Computed values

[DFT-r2SCAN] SrTiN2 in I-42d: hole effective mass (harmonic mean over directions) = 1.242 m0, highest Gamma-point phonon wavenumber of the calculated cell = 831.7 cm-1
[HISS+SOC] trigonal Sc₂CF₂ in P3̄m1, #164 (remark: doubtful): hole effective mass (harmonic mean over directions) = 1.025 m0
[DFT-r2SCAN] HgHfF6 in Fm-3m (remark: doubtful): hole effective mass (harmonic mean over directions) = 0.944 m0
[mTASK] tetragonal CsKCd₂As₂ in P4mm, #99: hole effective mass (harmonic mean over directions) = 0.544 m0
[HLE16] tetragonal Cs₂SCl₄Br₂ in I4/mmm, #139: hole effective mass (harmonic mean over directions) = 2.820 m0
[optB86b-vdW] trigonal Cd₅HgTe₆ in P31m, #157: hole effective mass (harmonic mean over directions) = 0.104 m0
[EV93] rhombohedral Cd₄ZnSe₂Te₃ in R3m, #160: hole effective mass (harmonic mean over directions) = 0.315 m0
[TPSS] cubic Rb₂Pt in Fm3̄m, #225 (remark: doubtful): hole effective mass (harmonic mean over directions) = 6.943 m0